Mg2SnSiN4 [Pm], 2 + 2 superlattice
functional: DFT-PBEsol
electron band mass: 0.23 m₀

Ba₂ZnHgO₄ [P2₁/m, monoclinic], superlattice, 2/2 stacking
functional: mBEEF
electron band mass: 0.66 m₀

Cu2C2N2SeS [Pm], 1 + 1 superlattice
functional: revTPSS
electron band mass: 0.48 m₀

Pd₂TeSeS₂ [P2₁, monoclinic], superlattice, 2/2 stacking
functional: DFT-PBEsol
electron band mass: 0.53 m₀

Li₃AgH₄Se₂S₂ [P1, triclinic], superlattice, 1/1 stacking
functional: optB88-vdW
electron band mass: 0.39 m₀

RbCsKCu3P2 [R3m], 1 + 1 superlattice
functional: DFT-PBEsol
electron band mass: 0.45 m₀

strontium dioxide [C2/c, monoclinic]
functional: DFT-PBEsol
electron band mass: 1.03 m₀

LiLa₂AuO₂S₂ [P4̄m2, tetragonal]
functional: DFT-HSE06
electron band mass: 0.37 m₀

Al₂NbVO₈ [Pmma, orthorhombic], superlattice, 2/2 stacking
functional: DFT (LDA)
remark: doubtful
electron band mass: 3.65 m₀

La₄Se₃S₃ [Pm, monoclinic], superlattice, 1/1 stacking
functional: DFT (LDA)
electron band mass: 0.54 m₀

Zn2In2As2SeS [Pm], 1 + 1 superlattice
functional: DFT-r2SCAN
electron band mass: 0.07 m₀

Rb2HfF4Br2 [C2/m]
functional: DFT-PBEsol
electron band mass: 2.16 m₀

fergusonite LuNbO4 [C2/c]
functional: DFT-r2SCAN
electron band mass: 1.78 m₀

Al2SeSBrCl [Pm], 2 + 2 superlattice
functional: r2SCAN+D3(BJ)
electron band mass: 0.43 m₀

RbLaS₂ [R3̄m, rhombohedral]
functional: DFT-PBEsol
electron band mass: 0.64 m₀

SrLi2O2 [I41/amd]
functional: DFT-r2SCAN
electron band mass: 0.47 m₀